r²SCAN+rVV10 gives an O atom (in ClMoO2; bonded to Mo, and to Zn of the surface) of reacted MoO2Cl2 (split into ClMoO2 (on O and Zn) and Cl (on Zn)) on ZnO(10-10) (wurtzite, clean surface) (coverage = 0.75/nm2) (remark: other products may be lower) a bond length O-Mo of 1.78 Å, a bond length O-Zn (to the surface) of 1.89 Å and a height above the adsorbate-free surface's top heavy atom of 1.6 Å.

HSE06 hybrid DFT gives N_O near the Al$_2$O$_3$/GaN(0001) interface (Ga-face (0001) GaN/amorphous Al$_2$O$_3$ interface 1, 0.8 Å on the a-Al$_2$O$_3$ side, bonded to 2 Al + 1 Ga) (remark: one site in one model) a net spin moment (charge state 0) of 1 μB, a length of the N atom's shortest bond, to Ga (charge state 0) of 1.869 Å, an intrinsic atomic orbital (IAO) charge of the N atom (charge state 0) of -0.69 e and a largest Hirshfeld spin of one atom, on N (charge state 0) of 0.77 μB.